First-principles data

r²SCAN+D3(BJ) gives Sn$_2$ZrS$_3$Se$_3$ (P3m1) (2 GPa) (remark: without LO-TO splitting) a highest-frequency Γ mode without LO–TO splitting of 348 cm⁻¹.

MACE-MPA-0 (machine-learned potential) gives Cs2SCl4IBr (I4mm) (remark: without LO-TO splitting) a highest-frequency Γ mode without LO–TO splitting of 294 cm⁻¹.

EAM (force field) predicts that TaAu (P4/mmm) (keeping the TaPt lattice) (remark: doubtful: it relaxed to a cell whose proportions differ from the given one's by over 8%; without LO-TO splitting) has a highest-frequency Γ mode without LO–TO splitting of 147 cm⁻¹.

r²SCAN gives CdZn3S3Se (Pmm2) (remark: without LO-TO splitting) a highest-frequency Γ mode without LO–TO splitting of 319 cm⁻¹.

PET-OMat-S (machine-learned potential) gives ordered Ba$_{0.125}$Sr$_{0.875}$Sn$_2$ (Pm) (remark: without LO-TO splitting) a highest-frequency Γ mode without LO–TO splitting of 183 cm⁻¹.

N12 predicts that MgV3N (Pm-3m) (remark: without LO-TO splitting) has a highest-frequency Γ mode without LO–TO splitting of 699 cm⁻¹.

PET-OMAD-S (machine-learned potential) gives CdHg$_3$S$_3$Se (R3m) (remark: without LO-TO splitting) a highest-frequency Γ mode without LO–TO splitting of 279 cm⁻¹.

r²SCAN gives KNaZn2Bi2 (P4mm) (remark: without LO-TO splitting) a highest-frequency Γ mode without LO–TO splitting of 167 cm⁻¹.

GGA-PBEsol gives Be$_2$Cd$_3$STe$_4$ (Imm2) (6 GPa) (remark: without LO-TO splitting) a highest-frequency Γ mode without LO–TO splitting of 605 cm⁻¹.

GGA-PBEsol gives Cd$_5$SSe$_3$Te (R3m) (uniaxial strain ε = -1.2% along [11$\bar{2}$0]) (remark: without LO-TO splitting) a highest-frequency Γ mode without LO–TO splitting of 275 cm⁻¹.

optB88-vdW gives SrFeRhP$_2$ (I$\bar{4}$m2) (remark: without LO-TO splitting) a highest-frequency Γ mode without LO–TO splitting of 377 cm⁻¹.

SevenNet-0 (machine-learned potential) predicts that D03-ordered Fe$_3$Al (+2% (001) biaxial strain, out-of-plane dimension fixed) (remark: without LO-TO splitting) has a highest-frequency Γ mode without LO–TO splitting of 320 cm⁻¹.